Crystal & Space group & Case & Method & Computed minimum vertical band gap [eV] \\
\hline
C2SiN4 & Pm & - & B3LYP & 4.537 \\
cubic Ge$_2$O$_6$ScTa & Fm$\bar{3}$m, #225 & at 1.5 GPa & TPSS & 1.678 \\